Computed values

TaCo$_2$Al (P4/mmm, tetragonal) | PBEsol | density: 10.85 g/cm³ | mean NN distance: 2.500 Å | a-axis length: 2.777 Å | unit-cell parameter c: 6.467 Å | average of the 12 shortest interatomic distances from the Ta site: 2.685 Å
Cd4Hg2SSe5 (P3m1) | Stillinger-Weber (force field) | C$_{44}$: 24.93 GPa | ν$_H$: 0.282 | polycrystalline P-wave velocity: 3.760 km/s | polycrystalline transverse sound velocity: 2.071 km/s | Debye temperature from elastic constants: 228.1 K
SnSi$_3$ (P-4m2, tetragonal), under uniaxial strain of +2.25% in the [110] direction, other dimensions fixed | PBE | mean NN distance: 2.473 Å | shortest bond length from Si to its first coordination sphere: 2.432 Å | largest Si–ligand distance in the first coordination shell: 2.599 Å
Ge$_2$InGaTe$_5$ (P3m1, trigonal), P = 3 GPa | rVV10 | volume per atom: 28 Å3/atom